{"compound": "Bi2CdMn", "space_group": "P4/nmm", "method": "PW91", "mean atomic volume [Å^3/atom]": 25.9}
{"compound": "CSi4", "space_group": "Cm", "system": "(0001) in-plane biaxial strain of +0.5%", "method": "PET-OMAD-S (machine-learned potential)", "mean atomic volume [Å^3/atom]": 15.8}
{"compound": "BHf4Mo2N", "space_group": "P-3m1", "system": "at 8 GPa", "method": "PBE", "mean atomic volume [Å^3/atom]": 15.4}
{"compound": "Br2O2W", "space_group": "Pmma", "method": "rev-vdW-DF2", "mean atomic volume [Å^3/atom]": 25.0}